DFT results

- alpha-alumina in R-3c, substitutional Cl impurity at the O site neighboring a substitutional N impurity at the O site (Cl_{O}–N_{O}), charge +1, spin 1/2, about C1 symmetry, nucleus: O with 4 Al at 1.86 to 2.00 Å, 2.64 Å from the atom with the most spin: DFT-HSE06 net p-electron spin within the atom's projector augmented-wave sphere 0.032 electrons
- baddeleyite (zirconia), substitutional Hg impurity at the Zr site (Hg_{Zr}), charge -1, spin 1/2, about C1 symmetry, nucleus: O with 2 Zr at 2.01 to 2.10 Å and 1 Hg at 2.12 Å, 2.69 Å from the atom with the most spin: DFT-HSE06 (remark: this charge is never the stable one) net p-electron spin within the atom's projector augmented-wave sphere 0.174 electrons
- baddeleyite-type hafnium oxide, substitutional Hg impurity at the Hf site (Hg_{Hf}), charge -1, spin 1/2, about C1 symmetry, nucleus: O with 3 Hf at 2.05 to 2.14 Å, 2.67 Å from the atom with the most spin: DFT-HSE06 net p-electron spin within the atom's projector augmented-wave sphere 0.024 electrons
- wurtzite AlN in P63mc, Hg on Al's site, charge +1, spin 1, about Cs symmetry, nucleus: N with 3 Al at 1.89 to 1.92 Å and 1 Hg at 2.26 Å, with the most spin, mean of 2 alike: DFT-HSE06 net p-electron spin within the atom's projector augmented-wave sphere 0.370 electrons
- cubic Y2O3 in Ia-3, F on O's site next to Ge on Y's site, charge -1, spin 1/2, on the Y site with 6 O at a mean 2.28 Å, about C1 symmetry, nucleus: O with 3 Y at 2.13 to 2.22 Å, 3.39 Å from the atom with the most spin: DFT-HSE06 net p-electron spin within the atom's projector augmented-wave sphere 0.008 electrons
- α-quartz silica in P3_221, substitutional N impurity at the O site neighboring a substitutional Zr impurity at the Si site (N_{O}–Zr_{Si}), charge +2, spin 1/2, about C1 symmetry, nucleus: O with 1 N at 1.32 Å, 1 Si at 1.74 Å and 1 Zr at 2.89 Å, 1.32 Å from the atom with the most spin: DFT-HSE06 net p-electron spin within the atom's projector augmented-wave sphere 0.234 electrons
- wurtzite gallium nitride in P6_3mc, substitutional Li impurity at the Ga site neighboring a substitutional P impurity at the N site (Li_{Ga}–P_{N}), charge +1, spin 1/2, about C1 symmetry, nucleus: Li with 3 N at 1.88 to 2.00 Å, 1 P at 2.28 Å and 3 Ga at 2.49 to 2.72 Å, part of the defect, 2.28 Å from the atom with the most spin: DFT-HSE06 (remark: this charge is never the stable one) net p-electron spin within the atom's projector augmented-wave sphere -0.001 electrons
- hexagonal lanthanum oxide, substitutional N impurity at the O site neighboring a La monovacancy (N_{O}–V_{La}), charge -3, spin 1/2, on the O site with 6 La at a mean 2.73 Å, about C1 symmetry, nucleus: N with 5 La at 2.42 to 2.77 Å, part of the defect and with the most spin: DFT-HSE06 net p-electron spin within the atom's projector augmented-wave sphere 0.540 electrons